When the (110) surface of TaNb4CN4 (I4mm) (4.4 Å film) is calculated with HSE06, the calculated band gap is 0.00 eV.

We ran HSE06 on a CsKZn₂As₂(112̄0) slab (P3̄m1) (6.3 Å film) and found that its calculated band gap is 1.53 eV.

When a WTi₂VC₄(010) slab (C2/m) (6.0 Å film) is calculated with PBEsol, the calculated band gap is 0.00 eV.

When a Ti₂Te₃(010) slab (C2/m) (5.6 Å film) is calculated with HSE12s (remark: doubtful), the calculated band gap is 0.23 eV.

When Ta₂NbGe₂ (P4/mbm) is calculated with HSE06, the calculated band gap is 0.00 eV.

When an Al₅As₂Sb₃(010) slab (Cm) (6.3 Å film) is calculated with HSE12s, the calculated band gap is 0.60 eV.

We ran PBEsol on CsO4Br (I41/amd) and found that its calculated band gap is 3.32 eV.

When a Pd₂Au₂Bi(100) slab (P4/mbm) (7.2 Å film) is calculated with PBEsol, the calculated band gap is 0.00 eV.

We ran PBEsol on UNi₂P₂ (I4/mmm) and found that its calculated band gap is 0.00 eV.

We ran HISS on a TiNb₁₀(001) slab (C2/m) (6.2 Å film) and found that its calculated band gap is 0.00 eV.

When a Hf₃Cu(110) slab (P4/mmm) (8.8 Å film) is calculated with HSE06, the calculated band gap is 0.00 eV.

When Ti6CrIr5 (Cmmm) is calculated with HSE06, the calculated band gap is 0.00 eV.

When a Ni₅Ga₂Sb(100) slab (I4/mmm) (3.7 Å film) is calculated with HSE06, the calculated band gap is 0.00 eV.

We ran HSE06 on RuZn₂Si (P6₃/mmc) and found that its calculated band gap is 0.00 eV.

We ran rVV10 on a free-standing 2D crystal of GaSe₂ (P1̄) (2 layers) and found that its calculated band gap is 0.50 eV.

We ran sX-LDA on a CdCN₂(112̄0) slab (R3̄m) (8.8 Å film) and found that its calculated band gap is 2.86 eV.

We ran HSE06 on the (110) surface of Ta4Nb2C5 (C2/m) (13.5 Å film) and found that its calculated band gap is 0.00 eV.

When Ag₂CuIn₄ (C2/m) is calculated with HSE12s, the calculated band gap is 0.00 eV.

When a Fe₃AlGe(101̄1) slab (R3̄m) (8.4 Å film) is calculated with HISS, the calculated band gap is 0.00 eV.

When a FeIr₂Ni₈(110) slab (C2/m) (3.4 Å film) is calculated with HSE06, the calculated band gap is 0.00 eV.

We ran HSE06 on a Ni₂Zn₂Ge(101̄0) slab (P3̄m1) (6.8 Å film) and found that its calculated band gap is 0.00 eV.

When Ag₂ZnSiS₂Te₂ (Fmm2) is calculated with N12, the calculated band gap is 0.00 eV.

When NaTaN₂ (I4̄2d) is calculated with HISS, the calculated band gap is 4.31 eV.

When BaMg₂Bi₂ (I4/mmm) is calculated with HSE06, the calculated band gap is 0.56 eV.